Computed values

r2SCAN predicts that a Zn atom (bonded to 6 O; to 5 O without the defect; 2.77 Å from the defect) at interstitial H (charge -1; as a hydroxyl; nearest metals Zn at 2.5 Å, Zn at 2.6 Å, Ga at 2.7 Å, Zn at 2.8 Å and Ga at 3.2 Å) in a-InGaZnO4 (cooling rate 3 K/ps) (remark: not checked against measurements; a learned potential made the glass; metals trap two of the electrons, and in HSE06 such forms are almost never as stable as charge +1; includes a lasting rearrangement of the glass; without the cell's charged background, about 0.2 eV higher per unit of positive charge; with the core hole its sign may differ) has a Zn 1s BE shift (initial state only) vs. mean Zn BE of the defect-free film of -0.39 eV and a change in the atom's initial-state Zn 1s binding energy on introducing the defect of -0.29 eV.